| Compound | Space group | System | Theory | Calculated band gap [eV] |
|---|---|---|---|---|
| tetragonal ordered Sn0.5Ge0.5O2 | I-4m2, #119 | +2.4% uniaxial deformation along [001], cell otherwise fixed | HSE06@PBE | 2.37 |
| GeInSbTe4 | - | two-dimensional (2D) nanosheet, in the GeBiSbTe4 lattice | PBE+rVV10L | 0.43 |
| tetragonal CNV2 | P4/mmm, #123 | -2.4% equibiaxial strain in (110), other strain components zero | LDA | 0.00 |
| Zn4SeS3 | P-43m | - | HSE06@PBE | 2.96 |